Calculated properties

With r2SCAN, from the elastic constants, we obtain for orthorhombic B2K3O6Y (Pnnm, orthorhombic) a compressional wave speed in the polycrystal of 5.86 km s⁻¹, a vt (polycrystal) of 2.60 km s⁻¹ and an elastic Debye temperature of 277 K.
With r2SCAN+D3, from the elastic constants, we obtain for orthorhombic ISbSe (Pnma, orthorhombic) a compressional wave speed in the polycrystal of 2.43 km s⁻¹, a vt (polycrystal) of 1.35 km s⁻¹ and an elastic Debye temperature of 137 K.
With r2SCAN+rVV10, from the elastic constants, we obtain for tetragonal CsLiTe2Zn (I-4m2, tetragonal) a compressional wave speed in the polycrystal of 3.05 km s⁻¹, a vt (polycrystal) of 1.81 km s⁻¹ and an elastic Debye temperature of 189 K.
With r2SCAN, from the elastic constants, we obtain for tetragonal Cu2GeMgTe4 (I-42m, tetragonal) a compressional wave speed in the polycrystal of 3.84 km s⁻¹, a vt (polycrystal) of 2.01 km s⁻¹ and an elastic Debye temperature of 217 K.
With r2SCAN+U, from the elastic constants, we obtain for weberite-type Ca2O7Sb2 a compressional wave speed in the polycrystal of 7.42 km s⁻¹, a vt (polycrystal) of 4.32 km s⁻¹ and an elastic Debye temperature of 610 K.
Calculations on MgZn4Te5 (I-4) with r2SCAN, from the elastic constants yield a compressional wave speed in the polycrystal of 3.83 km s⁻¹, a vt (polycrystal) of 2.05 km s⁻¹ and an elastic Debye temperature of 219 K.
With r2SCAN, from the elastic constants, we obtain for hexagonal InGaO3 (P63/mmc) a compressional wave speed in the polycrystal of 6.78 km s⁻¹, a vt (polycrystal) of 3.52 km s⁻¹ and an elastic Debye temperature of 518 K.
Calculations on tetragonal BeMgTe2 (I-42d, tetragonal) with r2SCAN+rVV10, from the elastic constants yield a compressional wave speed in the polycrystal of 4.25 km s⁻¹, a vt (polycrystal) of 2.29 km s⁻¹ and an elastic Debye temperature of 250 K.
With r2SCAN, from the elastic constants, we obtain for monoclinic LuO4Y (Cm, monoclinic) a compressional wave speed in the polycrystal of 5.94 km s⁻¹, a vt (polycrystal) of 3.07 km s⁻¹ and an elastic Debye temperature of 436 K.
Calculations on NbCl4 (C2/m) with r2SCAN+rVV10, from the elastic constants yield a compressional wave speed in the polycrystal of 3.27 km s⁻¹, a vt (polycrystal) of 1.85 km s⁻¹ and an elastic Debye temperature of 196 K.
With r2SCAN, from the elastic constants, we obtain for Ca2InTaO6 (P21/c) a compressional wave speed in the polycrystal of 6.65 km s⁻¹, a vt (polycrystal) of 3.67 km s⁻¹ and an elastic Debye temperature of 525 K.
With r2SCAN, from the elastic constants, we obtain for O4SiZn2-III (Pnma, orthorhombic) a compressional wave speed in the polycrystal of 5.71 km s⁻¹, a vt (polycrystal) of 3.01 km s⁻¹ and an elastic Debye temperature of 431 K. As measured, O4SiZn2 (willemite, R-3) has a Debye temperature of 815 K (298 K, calorimetric, effective value from heat capacity at room temperature).
With r2SCAN+rVV10, from the elastic constants, we obtain for MgZnTeSe (R3m) a compressional wave speed in the polycrystal of 4.14 km s⁻¹, a vt (polycrystal) of 2.10 km s⁻¹ and an elastic Debye temperature of 230 K.
Calculations on Mn3Ga2O8 (C2/m) with r2SCAN+U, from the elastic constants yield a compressional wave speed in the polycrystal of 6.72 km s⁻¹, a vt (polycrystal) of 3.63 km s⁻¹ and an elastic Debye temperature of 523 K.
Calculations on monoclinic La2SnTe (C2/c, monoclinic) with r2SCAN, from the elastic constants yield a compressional wave speed in the polycrystal of 3.78 km s⁻¹, a vt (polycrystal) of 2.15 km s⁻¹ and an elastic Debye temperature of 210 K.
Calculations on monoclinic Hf2Lu2O7 (C2/m, monoclinic) with r2SCAN, from the elastic constants yield a compressional wave speed in the polycrystal of 4.47 km s⁻¹, a vt (polycrystal) of 1.93 km s⁻¹ and an elastic Debye temperature of 241 K.